1. trigonal TaWS$_{2}$Se$_{2}$ [P3m1], biaxially strained by -2.4% in the (0001) plane: DFT (r2SCAN) density of states within about 0.2 eV of the Fermi level 0.416 states/eV per atom
2. rhombohedral PbSi$_{4}$C$_{5}$ [R3m]: HSE06+D3(BJ) calculated smallest direct gap 1.863 eV
3. In2Ga3AlN6 [Cm], -0.75% biaxial strain in the (100) plane: GFN1-xTB (tight binding) volume 14 Å³/atom
4. cubic Pb$_{4}$TeSe$_{3}$ [Pm$\bar{3}$m]: DFT (r2SCAN) volume 31 Å³/atom
5. Pb$_{2}$SSe, nanosheet: GLLB-SC calculated smallest direct gap 2.380 eV
6. hexagonal NaNbS$_{2}$ [P6$_{3}$/mmc]: DFT-PBEsol shear modulus (Hill average) 53.32 GPa, Young's modulus (Hill average) 131.9 GPa, elastic constant C11 173.7 GPa, elastic constant C12 53.21 GPa, elastic constant C13 39.50 GPa
7. trigonal HgSe [P3$_{2}$21]: GW (G0W0 from PBE) calculated band gap 1.8 eV; vs measured: HgSe (F-43m): band gap 0.0 eV (zero-gap material)
8. GaAl5As6 [Pmm2], +3% biaxial strain in the (001) plane, other dimensions held: PBE+D3(BJ) calculated smallest direct gap 0.933 eV